DFT results

Calculations on SiGe₇ (Amm2, orthorhombic) (under +3.6% shear between [100] and [010]) with GGA-PBEsol yield an E(ε) − E(0) of 3.380 meV atom⁻¹ and a shear stress τ of 1.313 GPa.